DFT results

PBEsol+DMFT predicts that TiTe [P4/nmm, No. 129] has a largest local d moment surviving at long times in the paramagnet of 0.181 μ_B, a maximum equal-time d-shell moment of 1.654 μ_B and a quasiparticle mass enhancement 1/Z of 1.224. PBEsol+DMFT predicts that cubic perovskite BaFeO3 has a largest local d moment surviving at long times in the paramagnet of 3.807 μ_B and a maximum equal-time d-shell moment of 3.964 μ_B. PBEsol+DMFT predicts that the (110) surface of Fe2GeSi [P4/mmm] (3.9 Å film) has a largest local d moment surviving at long times in the paramagnet of 1.149 μ_B, a maximum equal-time d-shell moment of 1.981 μ_B and a quasiparticle mass enhancement 1/Z of 2.940. PBEsol+DMFT gives Hf6VZn5 [Cmmm, No. 65] a largest local d moment surviving at long times in the paramagnet of 1.062 μ_B, a maximum equal-time d-shell moment of 2.064 μ_B and a quasiparticle mass enhancement 1/Z of 1.435. PBEsol+DMFT predicts that VNbMo2O10 [P4mm, No. 99] has a largest local d moment surviving at long times in the paramagnet of 0.632 μ_B and a maximum equal-time d-shell moment of 1.593 μ_B. PBEsol+DMFT gives the MnCuGa(11-20) surface [P-6m2, No. 187] (4.1 Å film) a largest local d moment surviving at long times in the paramagnet of 3.502 μ_B and a maximum equal-time d-shell moment of 3.647 μ_B. PBEsol+DMFT gives A15 Cr3Ir a largest local d moment surviving at long times in the paramagnet of 0.474 μ_B and a maximum equal-time d-shell moment of 2.061 μ_B. PBEsol+DMFT gives Cl substituting for B in HfFe5B2 [Immm] (12.5% Cl) a largest local d moment surviving at long times in the paramagnet of 1.843 μ_B and a maximum equal-time d-shell moment of 2.339 μ_B. PBEsol+DMFT gives B substituting for C (next to 2 Cr, 1 Hf and 3 Ti) in HfTi2CrC4 [P-1] (1 in 16) a largest local d moment surviving at long times in the paramagnet of 0.749 μ_B and a maximum equal-time d-shell moment of 2.027 μ_B. PBEsol+DMFT predicts that the RhCo(100) surface [I4_1/amd, No. 141] (5.4 Å film) has a largest local d moment surviving at long times in the paramagnet of 1.363 μ_B, a maximum equal-time d-shell moment of 1.837 μ_B and a quasiparticle mass enhancement 1/Z of 2.853. PBEsol+DMFT predicts that As-site Si (Si_As) (site 3 of 3) in Ca2TiNi3As4 [C222, No. 21] (1 in 12) has a largest local d moment surviving at long times in the paramagnet of 0.165 μ_B and a maximum equal-time d-shell moment of 1.645 μ_B. PBEsol+DMFT predicts that the neutral Ni vacancy (V_Ni) (next to 4 Cr and 8 Ni) in CrNi6Sb [P4/mmm, No. 123] (32-atom cell) has a largest local d moment surviving at long times in the paramagnet of 3.024 μ_B and a maximum equal-time d-shell moment of 3.414 μ_B. PBEsol+DMFT predicts that Mn substituting for Mo (12-fold site) in Mo3Al8 [C2/m] (1 in 9) has a largest local d moment surviving at long times in the paramagnet of 1.813 μ_B and a maximum equal-time d-shell moment of 2.421 μ_B. PBEsol+DMFT predicts that Cd substituting for V in AgNi2VS4 [P-42m] (1 in 4) has a largest local d moment surviving at long times in the paramagnet of 0.391 μ_B and a maximum equal-time d-shell moment of 1.763 μ_B. PBEsol+DMFT gives N-site O (O_N) (next to 6 Ta) in Ta2Nb2CN3 [P-3m1, No. 164] (16.7% O) a largest local d moment surviving at long times in the paramagnet of 0.067 μ_B and a maximum equal-time d-shell moment of 1.643 μ_B. PBEsol+DMFT gives Co-site Fe (Fe_Co) in Sr2CoO2Cl2 [I4/mmm, No. 139] (1 in 5) a largest local d moment surviving at long times in the paramagnet of 3.771 μ_B and a maximum equal-time d-shell moment of 3.801 μ_B.